DFT results

r2SCAN ΔSCF on r2SCAN+rVV10 geometries predicts that a surface Ga atom (bonded to 3 O, and to C of the adsorbate; 0.1 Å above the adsorbate-free surface's top heavy atom) beside reacted AlMe2Cl (split into CH3AlCl (on Ga and O) and CH3 (on Ga)) on bare β-Ga₂O₃ (010) surface (adsorbed at a surface density of 0.73 × 10¹⁴ per cm²) (remark: its lab check passed, but had no case like this; the surface is metastable, as it has a lower form; other products may be lower) has a Ga 2p3/2 CLS relative to the substrate component of -0.26 eV, an initial-state contribution to the substrate-referenced gallium 2p3/2 binding-energy shift of -0.16 eV and a core-hole screening contribution to the Ga 2p3/2 BE shift relative to the substrate signal of -0.10 eV.
r2SCAN ΔSCF on r2SCAN+rVV10 geometries predicts that a Ga atom (bonded to 3 C, and to O of the surface) of intact adsorbed GaEt3 on ZrO₂(-111) (monoclinic, hydroxylated, bridging OH at 4.5 nm⁻²) (adsorbed at a surface density of 0.75 × 10¹⁴ per cm²) (remark: not checked against measurements; a bond of the surface opens) has a Ga 2p3/2 chemical shift relative to Ga bonded to 3 C in gaseous triethylgallium of -2.15 eV, an initial-state part of the Ga 2p3/2 shift (relative to Ga bonded to 3 C in gaseous GaEt3) of -1.01 eV and a final-state (screening) part of the Ga 2p3/2 shift (relative to Ga bonded to 3 C in gaseous GaEt3) of -1.14 eV.
r2SCAN ΔSCF on r2SCAN+rVV10 geometries predicts that a Ga atom (in C2H7GaNO; bonded to O and N, and to 2 O of the surface) of the adsorbed product of the step O-Ga(NMe2)2* + H2O → O-Ga(NMe2)(OH)* + HNMe2 (earlier: Ga(NMe2)3 monomer binds at O-H and loses NMe2 as HNMe2) on hydroxylated wurtzite ZnO(0001) (5.6 bridging OH/nm²) (adsorbed at a surface density of 0.92 × 10¹⁴ per cm²) (remark: not checked against measurements; the slab has an unscreened polarization field; the product may have lower forms) has a core-level Ga 2p3/2 binding-energy shift (relative to Ga bonded to 3 N in gaseous Ga(NMe2)3) of -2.74 eV, an initial-state part of the Ga 2p3/2 shift (relative to Ga bonded to 3 N in gaseous Ga(NMe2)3) of -2.23 eV and a final-state (screening) part of the Ga 2p3/2 shift (relative to Ga bonded to 3 N in gaseous Ga(NMe2)3) of -0.51 eV.
PBEsol ΔSCF on r2SCAN+rVV10 geometries gives a surface Ga atom (bonded to 3 As, and to F of the adsorbate; 0.3 Å below the adsorbate-free surface's top heavy atom; one of 4 alike) beside reacted SF6 (split into F3S (with no bond to the surface) and 3 × F (on Ga)) on bare GaAs(110) (coverage 0.74 per nm²) (remark: its lab check passed, but had no case like this; other products may be lower) a Ga 2p3/2 CLS relative to the substrate component of 0.35 eV.